Simulation summary

- CdMg$_2$S$_3$TeZn [Pm]: HSEsol (remark: doubtful: it includes the strain energy of another functional's geometry) ΔH$_{mix}$ relative to Cd$_3$ZnS$_3$Te (Pm) and Mg$_3$ZnS$_3$Te (Pm) 11.48 meV atom⁻¹